First-principles data

| crystal | symmetry | case | functional | remark | result |
|---|---|---|---|---|---|
| thermal ALD of Rh on Rh(111) using sequential pulses of Rh(Me-amd)(CO)2, O2 and H2 | - | doses: 10 Pa for 2 s then 100 Pa for 10 s then 100 Pa for 10 s, with 5 s purges, Me-amd: N,N'-dimethylacetamidinate | a mean-field microkinetic model on r2SCAN+rVV10//rev-vdW-DF2 (worse than guessing on published processes) | this model missed its lab check; depends on steps whose barriers are unknown; the model has no sink for the precursor's carbon, so any that stays limits growth; the slab's lower magnetic state isn't used; self-limited growth, with solid C favoured | net growth per cycle (GPC) of Rh at 200 °C 1.4 atoms/nm² |
| bilayer WSe2 (0° twist, sliding from AbA BcB to AbA CaC) | - | at -4% biaxial strain, sites lettered from the bottom, anions in capitals | optB86b-vdW | the same calculation in r2SCAN+rVV10 missed its lab check; sensitive to the choice of valence shells | width of a shear domain wall in the Frenkel–Kontorova model 4.98 nm |
| Pd at the S site of monolayer PdS2 in the pentagonal phase (free-standing) | - | - | rev-vdW-DF2 | not checked against measurements | formation energy when neutral (from fcc Pd and α-S) 2.00 eV; zero-charge formation energy in S-rich growth conditions 2.58 eV; zero-charge formation energy in Pd-rich growth conditions 1.71 eV |
| SiO2 on Si(001) | - | Si atom (bonded to 3 O at 1.62 to 1.64 Å and 1 Si at 2.48 Å; 1.2 Å from the defect's centre; 2.9 Å into the amorphous SiO2 from the interface) at an O vacancy (charge 0; 3.9 Å into the amorphous SiO2 from the interface) in a stack | HSE06 ΔSCF | atoms' shifts narrowly missed their lab check; one small model of the interface; the frozen core made Si's shifts 12% too large in test molecules; includes this model's interface dipole | Si 2p XPS chemical shift from the mean binding energy inside the defect-free silicon 3.34 eV |
| Mo(110) with adsorbed SiCl4 and no other surface species or termination layer | - | coverage 0.89 per nm², reacted: split into SiCl (on Mo) and 3 × Cl (on Mo), 3 Si-Cl bonds opened | vdW-DF2 | the same calculation in r2SCAN+rVV10 missed its lab check; other products may be lower | E_ads for reactive adsorption from the gas phase (negative if exothermic) -4.55 eV |
| β-Si3N4(0001) with 6.0 NH2 and 6.0 NH per nm² | - | loss peak (mostly the N-H stretch of weakly hydrogen-bonded NH bonded to two Si) in the infrared difference spectrum (after less before, reacting groups only, field normal to the surface, 20 cm-1 line width) of the step N-H* + SiMe2(NMe2)2 → N-SiMe(NMe2)2* + CH4, 1.5 nm² cell | r2SCAN+rVV10 | not checked against measurements; the product may have lower forms | equivalent single-line IR intensity of the bleach (peak-height basis, per cell) 11 km/mol |
| monoclinic ScAl7N8 | #8 | substitutional Sn on the Sc site, an ordered alloy | HSE06 | the host's gap may be too narrow; this method missed its lab check | (-/+) thermodynamic transition level above the valence band edge 4.68 eV; (-/+) thermodynamic transition level below the conduction band edge 0.70 eV |
| reaction Ru(acac)2(CO)2* → Ru(CH3C(O)CHC(CH2)O)(acac)(CO)2* + H* on Ru(0001) precovered with 1.9 acac per nm² | - | 1.59 nm² cell, acac: acetylacetonate | optB88-vdW//rev-vdW-DF2 | the same calculation in rev-vdW-DF2 missed its lab check on clean surfaces' barriers; any barrier to entering the layer is left out | transition-state energy referenced to the vapour-phase reactant -2.09 eV |
| bixbyite In2O3 | Ia-3 | Ti on In's site, charge +1, on the In site with 6 O at 2.13 to 2.23 Å | r2SCAN | such values missed their lab check | initial-state O 1s BE shift vs. the perfect crystal (avg. of 2 atoms, 1.9 Å from defect center) 0.54 eV; initial-state O 1s BE shift vs. the perfect crystal (avg. of 2 atoms, 2.0 Å from defect center) 0.55 eV; initial-state O 1s BE shift vs. the perfect crystal (avg. of 2 atoms, 2.2 Å from defect center) 0.33 eV; initial-state O 1s BE shift vs. pristine bulk (one atom, 4.3 Å from defect center) 0.40 eV |
| an O vacancy holding one H in amorphous InGaZnO4 of low density (5.53 g/cm³) | - | - | r2SCAN | a learned potential made the glass; not checked against measurements; the RPA puts such levels lower in energy; some of its traps are shallow in r2SCAN, and may ionise in a larger cell | site-to-site variation (standard deviation) of the +1/-1 defect level 0.28 eV; standard deviation among sites of the charge-state transition level (+1/-1), after any energetically downhill hop in either charge state 0.24 eV |
| CH3CH(CH2)CH3 detachment step on Al–Rh-terminated RhAl(110) (Al(CH3CH(CH2)CH3)2(acac)* → Al(CH3CH(CH2)CH3)(acac)* + CH3CH(CH2)CH3*) | - | acac: acetylacetonate | rev-vdW-DF2 | this method missed its lab check; only an estimate, as no saddle converged | forward activation barrier from the adsorbed reactant 0.34 eV; transition-state energy referenced to the vapour-phase reactant -1.46 eV |
| non-crystalline SiO2 with 4.1 surface OH groups per square nanometer | - | MoCl5 adsorbed on a full inhibitor layer of benzotriazole (bound by benzotriazole + OH* → C6H4N3* + H2O; 2.1 per nm²), 1.45 nm² cell | transition-state theory on optB88-vdW//r2SCAN+rVV10 | not checked against measurements; one patch of a glass that a learned potential made; the slab has a lower form; with estimated vibrations | Arrhenius activation energy for molecular desorption (400 °C) 1.07 eV; log10 of the molecular desorption rate constant in s⁻¹ at 250 °C 7.5; log10 of the molecular desorption rate constant in s⁻¹ at 400 °C 9.8; log10 of the molecular desorption rate constant in s⁻¹ at 550 °C 11.2 |
| RuF3 + F channel of gas-phase RuF4 dissociation | - | - | ωB97M-V//ωB97X-D3(BJ) | not checked against measurements | bond dissociation energy D_0 3.28 eV |
| gaseous MoCl3(NMe2)⁻ | - | quartet, anion of: trichloro(dimethylamido)molybdenum | ωB97X-D3(BJ) | - | charge on the Mo atom from Hirshfeld population analysis (HPA) 0.46 e; least positive Hirshfeld charge at a single Cl center -0.40 e; most positive Hirshfeld charge on a single Cl atom -0.38 e; q_Hirshfeld(NMe2) -0.27 e; spin population (Hirshfeld) of the molybdenum atom 2.53; lowest Hirshfeld spin population on a single Cl atom 0.11 |
| amorphous InGaZnO_x (In/Ga/Zn molar ratio 4/1/1) | - | In atom (neighbours O at 2.07, 2.11, 2.12 and 2.29 Å; H at 2.40 Å; nearest metal Zn at 2.90 Å; 1.94 Å from the defect) at an O vacancy holding one H (charge 0; as H on metal; the missing O was bonded to 2 In, 1 Ga and 1 Zn; nearest metals Zn at 1.9 Å, In at 1.9 Å, Zn at 2.7 Å, In at 2.7 Å and In at 3.5 Å) | HSE06 on r2SCAN geometries | not checked against measurements; a learned potential made the glass; it may ionize in a larger cell; this method's Ga and In couplings were 30 to 70% too small in two measured radicals; the isotropic part lacks core polarization; this form is never the stable one in HSE06 | isotropic hyperfine parameter a for In-115 1728 MHz; smallest-magnitude principal value of the ¹¹⁵In hyperfine tensor 1669 MHz; principal hyperfine parameter A_ii of ¹¹⁵In (second largest in magnitude) 1671 MHz; ¹¹⁵In hyperfine coupling tensor principal component (largest in magnitude) 1844 MHz |
| BN | F-43m | Y on B's site, neutral | PBEsol (partly with r2SCAN force constants) + T-matrix and Boltzmann transport | the same calculation in r2SCAN missed its lab check; from a small supercell, whose images affect the defect strongly | n_defect for a 10% reduction in κ_L at 300 K 2.4e+18 per cm³; n_defect for a 50% reduction in κ_L at 300 K 3.9e+19 per cm³ |